First-principles data

We ran DFT-r2SCAN on IrPdAl2 (P4/mmm) and found that its electrons per atom (filled shells, Ir 5d) is 8.2, its band centre from the Fermi level (filled shells, Ir 5d) is -3.70 eV, its electrons per atom (filled shells, Pd 4d) is 9.4, its band centre from the Fermi level (filled shells, Pd 4d) is -4.46 eV, its electrons per atom (filled shells, Al 3p) is 2.1 and its band centre from the Fermi level (filled shells, Al 3p) is -5.06 eV. We ran r2SCAN+U+rVV10 shifted to the HSE06 gap on MnBe2RbCl8 (P-1) and found that its computed onset above band gap is 0.14 eV, its onset of direct absorption at 10 per μm is 1.36 eV, its direct absorption at 589 nm is 7.9 per μm and its efficiency of an ideal solar cell 0.5 μm thick by direct absorption is 28.0 %. When strontium molybdate(IV) (P-1) is calculated with r2SCAN+U, the distance to the next valence band of its spin is 0.01 eV. When AmClF2 (Cmcm) is calculated with DFT-r2SCAN, the site moments (Am) is 5.50 μB. We ran DFT-r2SCAN on MgLiRbO2 (C2/m) and found that its distance to the next valence band is 0.00 eV. We ran DFT-r2SCAN on Al4CuNi2Co (R-3m) and found that its nearest neighbours (Ni–Al) is 2.45 Å, its nearest neighbours (Co–Al) is 2.46 Å and its nearest neighbours (Cu–Al) is 2.51 Å. We ran DFT-r2SCAN on In4Rh2La3 (P-6) and found that its plasma frequency is 2.72 eV, its rms Fermi velocity is 3.61 ×10⁵ m/s, its resistivity times mean free path is 25.7 ×10⁻¹⁶ Ω m², its lowest plasma frequency is 2.04 eV, its highest plasma frequency is 3.73 eV and its resistivity times mean free path along best axis is 14.0 ×10⁻¹⁶ Ω m². When YHf2Zr3N6 (C2/m) is calculated with DFT-r2SCAN, the colour CIELAB (L*) is 95, the colour CIELAB (a*) is -7, the colour CIELAB (b*) is 23 and the colour CIELAB (C*) is 24. When YRuZn4 (F-43m) is calculated with DFT-r2SCAN, the log moment slope with log volume is 16.2 and the hydrostatic bulk modulus is 121 GPa. When Y2(CO3)3 (I213) is calculated with GW (G0W0 from r2SCAN), the computed least direct gap is 9.16 eV, the quasiparticle weight at valence top is 0.80, the quasiparticle weight at conduction bottom is 0.88, the computed band gap with spin-orbit coupling is 9.07 eV and the computed least direct gap with spin-orbit coupling is 9.16 eV. We ran DFT-r2SCAN on CaIrCuSi2 (I-4m2) and found that its permittivity at 633 nm (ε1) is -8.7 and its permittivity at 633 nm (ε2) is 7.8. We ran DFT-r2SCAN on BaZnIn3 (I4mm) (remark: metallic, and in good metals electrons carry most of the heat) and found that its electronic thermal conductivity by Wiedemann Franz at 300 K is 36 W/(m K), its bulk over shear modulus is 1.73, its longitudinal sound speed is 3.41 km/s, its transverse sound speed is 1.95 km/s, its mean sound speed is 2.17 km/s, its Debye temperature is 214 K and its minimum lattice thermal conductivity is 0.45 W/(m K). We ran DFT-r2SCAN on Cu3Ni (I4/mmm) and found that its unscreened plasma energy of free electrons is 6.27 eV, its least unscreened plasma energy over polarisations is 6.11 eV, its lowest plasmon is 10.83 eV, its plasmonic quality −ε1/ε2 at 633 nm is 0.48, its sunlight absorbed by an opaque piece is 32 % and its daylight through a 10 nm film is 24 %. When AgRa2Cl6 (P21/c) is calculated with r2SCAN+rVV10, the magnetisation is 0.044 T. When Ta2MgEu3O9 (P-3m1) is calculated with DFT-r2SCAN, the energy above hull is 4 meV/atom, the cohesive energy is 6.58 eV/atom, the density is 8.56 g/cm³ and the formation energy with spin-orbit coupling is -3.255 eV/atom. When Rb4PdSi2O7 (P-1) is calculated with DFT-HSE06, the computed band gap is 4.0 eV. When Sn2Ti4CO (P-3m1) is calculated with DFT-r2SCAN, the volume is 15 Å³/atom. When Cu3Pd9B5 (P-62m) is calculated with DFT-r2SCAN, the plasma frequency is 3.26 eV, the rms Fermi velocity is 4.50 ×10⁵ m/s, the resistivity times mean free path is 22.4 ×10⁻¹⁶ Ω m², the lowest plasma frequency is 2.48 eV, the highest plasma frequency is 4.42 eV and the resistivity times mean free path along best axis is 12.0 ×10⁻¹⁶ Ω m². When Cs2SeOF4 (Cmcm) is calculated with DFT-r2SCAN, the field gradient Vzz (F) is 11.7 ×10²¹ V/m² and the field gradient's asymmetry (F) is 0.15. When CsSbS2O8 (P212121) is calculated with r2SCAN shifted to the HSE06 gap, the refractive index at 589 nm (along a) is 1.76, the refractive index at 589 nm (along b) is 1.74 and the refractive index at 589 nm (along c) is 1.71. We ran DFT-r2SCAN on Co19Nd5B6 (P6/mmm) and found that its interband ε2 (0.5 eV) is 88, its interband ε2 (0.75 eV) is 59, its interband ε2 (1 eV) is 45, its interband ε2 (1.25 eV) is 35, its interband ε2 (1.5 eV) is 32 and its interband ε2 (2 eV) is 23. When GaLuTeO6 (P312) is calculated with DFT-r2SCAN, the mean Bader basin volume (Lu) is 12.2 Å³, the mean Bader basin volume (Ga) is 6.9 Å³, the mean Bader basin volume (Te) is 8.3 Å³ and the mean Bader basin volume (O) is 13.3 Å³. When BiSn4 (R-3m) is calculated with r2SCAN+rVV10, the states at the Fermi level per eV per atom of its element (Sn 5s) is 0.086, the states at the Fermi level per eV per atom of its element (Sn 5p) is 0.41, the states at the Fermi level per eV per atom of its element (Bi 6s) is 0.027 and the states at the Fermi level per eV per atom of its element (Bi 6p) is 0.59. When In2Y5Ge (I4/mcm) is calculated with DFT-r2SCAN, the site moments (Ge) is -0.04 μB.